According to r2SCAN+rVV10, the (10-11) face of RaAs2O6 [P-31m] (thickness t = 13.9 Å) (remark: doubtful: the cell isn't fully relaxed) has a calculated energy band gap of 3.7 eV.
At the PBEsol level, V6CrRu [P4/mmm] (remark: doubtful: two programs disagree under PBEsol) shows an index of refraction at 589 nm of 3.810, an optical constant k at λ = 589 nm of 4.307, an index of refraction at 193 nm of 0.854 and an optical constant k at λ = 193 nm of 2.419.
At the HSE06 level, a (100) film of La2Ru2Ga2C (film thickness ~13 Å, plane indexed on the ordered lattice) shows a DOS within ~0.2 eV of E_F of 0.440 states/eV per atom.
At the PBEsol level, the (010) face of Rb2AgTaS4 [Fddd] (thickness t = 13.5 Å) shows a γ_surf of 0.2 J/m^2.
According to r2SCAN+SOC, a V_Zr× center in ZrNb2Al [P4/mmm] (32-atom cell, chemical potentials of the pure elements) (remark: doubtful: it includes the strain energy of another functional's geometry) has a formation energy of 3.1 eV.
According to r2SCAN, Zr4MoC4 [I4/m] has a DOS within ~0.4 eV of E_F of 0.414 states/eV per atom.
According to PBEsol, a Cl_Te center (3-fold site) in a sheet of antimony(III) telluride (substituted fraction x = 1/36) has a calculated largest energy gap near the Fermi level of 0.575 eV and a calculated energy gap between occupied and unoccupied states of 0.000 eV.
According to r2SCAN+D3(BJ), an As_Se center (site 3 of 6) in NbWMoSe6 [Cm] (substituted fraction x = 1/18) has a lattice parameter a of 12.83 Å, a unit-cell parameter b of 3.359 Å, a lattice parameter c of 10.01 Å, an average bond length at the dopant site (3 nearest neighbors) of 2.547 Å and a relative variation of the volume per atom of -0.479 %.
At the PBEsol+D3 level, In5SnAs3Te [P1] shows a calculated energy band gap of 0.0 eV.
At the r2SCAN+D4 level, an As_Se center in SbSeCl [P63mc] (substituted fraction x = 1/18) (remark: doubtful: this method may have relaxed the cell to another structure than the given one) shows a ΔE_sub of 1.3 eV.
At the HSE06 level, a neutral S vacancy (next to 2 Cu) in Ba2Cu2HfS5 [C2/m] (30-atom cell, from the pure elements) (remark: doubtful: it includes the strain energy of another functional's geometry) shows a formation energy of 3.7 eV.
According to PBEsol, a V_Au× center (site 1 of 3) in Sr2Au4InGa3 [P-4m2] (30-atom supercell) has a DOS within ~0.4 eV of E_F of 0.462 states/eV per atom.
According to HSE06, the (110) surface of Ti3Pt5 [P4/mmm] (9.3 Å film) has a calculated energy band gap of 0.0 eV.
At the HSE06 level, Sn3Ge7Si2 [C2] shows a DOS within ~0.4 eV of E_F of 0.020 states/eV per atom.
According to PBEsol, Pd4Au2Cu5 [C2/m] has a lowest ω_opt(Γ) (< 0 if imaginary) of 77.53 cm⁻¹.
At the HSE06 level, a neutral Cu interstitial in Zn2Cr3AlSe8 [R-3m] (28-atom cell) shows a calculated largest energy gap near the Fermi level of 1.096 eV, a calculated energy gap between occupied and unoccupied states of 0.000 eV, a net spin magnetisation per cell of 19 μB and a largest local magnetic moment (spin contribution) of 3.321 μB.
At the HSE06 level, the (100) surface of MnNi4Ge [C2/m] (15.0 Å film) shows a calculated energy band gap of 0.0 eV.
At the HSE06 level, the (100) face of CaAg2SnS4 [I-42m] (thickness t = 9.2 Å) shows a calculated min. direct gap of 2.513 eV.
At the HSE06 level, a neutral Al-on-Sc antisite (next to 8 Al) in Sc4AgAl3 [Pmmm] (32-atom cell, from the pure elements) (remark: doubtful: it includes the strain energy of another functional's geometry) shows a formation energy of 1.0 eV.
At the WC level, the (110) face of Rh3Cu7 [C2/m] (thickness t = 7.0 Å) (remark: doubtful: it includes the strain energy of another functional's geometry) shows a γ_surf of 2.4 J/m^2.
According to PBEsol, the (100) face of Rh3Ni [I4/mmm] (thickness t = 7.4 Å) has a net spin moment of 0.0 μ_B/atom.
At the MACE-MPA-0 (machine-learned potential) level, MgYAu4Zn2 [R-3m] (remark: without LO-TO splitting) shows a maximum zone-center phonon frequency (no LO-TO splitting) of 253 cm⁻¹.
According to HSE06, the (100) surface of Y2ScGe2 [P4/mbm] (14.5 Å film) (remark: doubtful: it includes the strain energy of another functional's geometry) has a γ_surf of 1.5 J/m^2.
According to HSE06+D3(BJ), Sb substituting for Te (site 2 of 2) in Pt3Se4Te2 [R3] (1 in 8) has a DOS within ~0.4 eV of E_F of 0.162 states/eV per atom.
At the PBEsol level, the (010) face of Ge2Bi2Se5 [Cm] (thickness t = 8.6 Å) shows an EA of 4.4 eV.
According to r2SCAN, Ta4Co7IrAl4 [Fd-3m] (far pair) (remark: doubtful) has a pair interaction energy E_int (negative values indicate attraction) of -0.016 eV.
At the r2SCAN level, a Pb_Al center in In3AlAsSb3 [Amm2] (substituted fraction x = 1/4) shows a lattice parameter a of 4.529 Å, a unit-cell parameter b of 9.047 Å, a lattice parameter c of 12.79 Å, an average bond length at the dopant site (4 nearest neighbors) of 2.951 Å and a relative variation of the volume per atom of 2.455 %.
According to PBEsol, a (010) film of Hf2ZnSi (about 9 Å thick, orientation given in the ordered crystal's axes, with mercury in place of the outermost zinc) has an electron work function of 4.3 eV.
At the PBEsol+DMFT level, MgInVCl6 [P312] shows a largest lasting magnetic moment of any d shell in the paramagnetic regime of 2.882 μB and a largest instantaneous d-shell moment m_inst of 3.030 μB.
According to optB86b-vdW, In substituting for Cd (site 5 of 5) in Cd5ZnSe5Te [Pmm2] (1 in 10) (remark: doubtful) has a net spin magnetisation per cell of 0.066 μB and a largest local magnetic moment (spin contribution) of 0.014 μB.
At the HSE06 level, Ga7AlP8 [Cm] shows a lattice parameter a of 13.01 Å, a unit-cell parameter b of 3.854 Å, a lattice parameter c of 13.35 Å and an angle between the a and c axes of the conventional cell of 99.85 °.
According to BEEF-vdW, a Mg_i× center in Mg3RuRh2Sn3 [P-62m] (27-atom supercell) has a DOS within ~0.4 eV of E_F of 0.448 states/eV per atom.